a-In–Ga–Zn–O with cation ratio In:Ga:Zn = 3:2:1, O atom (bonded to 3 In and 1 Ga; 3.17 Å from the defect) at an O vacancy (charge +2; the missing O was bonded to 1 In and 2 Ga; nearest metals In at 2.2 Å, Ga at 2.4 Å, Ga at 3.2 Å, In at 3.7 Å and Ga at 3.8 Å)
functional: HSE06 on r2SCAN geometries
remark: such values missed their lab check; a learned potential made the glass
quadrupole coupling C_Q of ¹⁷O: 1.49 MHz